[r2SCAN+U] LiFeP2O7 (space group P-1): heat of formation = -2.19 eV per atom
[DFT (r2SCAN)] Hf3Te (space group C2/m): heat of formation = -0.26 eV per atom
[DFT (r2SCAN)] Ba3SnO5 (space group Pnma), no spin: heat of formation = -2.55 eV per atom
[DFT (r2SCAN)] Tm4Se3S3 (space group I213): heat of formation = -2.27 eV per atom